LAK on r²SCAN geometries predicts that an In atom (neighbours O at 2.07, 2.07, 2.08 and 2.10 Å; nearest metal Zn at 3.09 Å; 2.3 Å from the defect) at an O vacancy holding one H (charge 0; as H on metal; the missing O was bonded to 3 In and 1 Ga; nearest metals In at 1.9 Å, Zn at 2.1 Å, In at 2.3 Å, Ga at 3.0 Å and Ga at 3.5 Å) in a-InGaZnO4 at a low density of 5.53 g/cm³ (remark: a learned potential made the glass; this form is never the stable one in HSE06) has a local s spin magnetization inside the PAW sphere of 0.013 electrons, a p spin population ρp inside the atom's PAW sphere of 0.003 electrons and a d-orbital spin population in the atom's PAW sphere of 0.002 electrons.